Calculated properties

According to r2SCAN molecular dynamics, the Al primary knock-on atom (PKA) in cubic AlAs (aluminum arsenide) (F-43m, cubic) (bonded to 4 As, 144-atom cell at 0 K, kicked along [-1 0.15 0.55], 46° from pointing at a bonded neighbour, on a line that passes 1.1 Å from the As atom 4.6 Å ahead, one trajectory after a recoil of 29.7 eV) has a displacement of the primary knock-on atom from its lattice site at 35.93 fs of 3.28 Å, a displacement of the primary knock-on atom from its lattice site at 54.4 fs of 2.84 Å, a displacement of the primary knock-on atom from its lattice site at 81.89 fs of 2.28 Å, a displacement of the primary knock-on atom from its lattice site at 123.24 fs of 2.27 Å, a displacement of the primary knock-on atom from its lattice site at 180.58 fs of 3.32 Å and a displacement of the primary knock-on atom from its lattice site at 271.24 fs of 4.85 Å.
At the r2SCAN molecular dynamics level, a recoiling P atom in GaP (F-43m) (bonded to 4 Ga, 144-atom cell at 0 K, kicked along [-0.2 -1 -0.57], 29° from pointing at a bonded neighbour, on a line that passes 1.1 Å from the Ga atom 2.1 Å ahead, one trajectory after a recoil of 20.6 eV) (remark: may be off, as a trajectory didn't conserve energy well) shows a displacement of the primary knock-on atom from its lattice site at 38.06 fs of 2.65 Å, a displacement of the primary knock-on atom from its lattice site at 58.69 fs of 2.89 Å, a displacement of the primary knock-on atom from its lattice site at 85.79 fs of 2.92 Å, a displacement of the primary knock-on atom from its lattice site at 130.67 fs of 3.48 Å, a displacement of the primary knock-on atom from its lattice site at 192.72 fs of 3.35 Å and a displacement of the primary knock-on atom from its lattice site at 289.4 fs of 2.61 Å.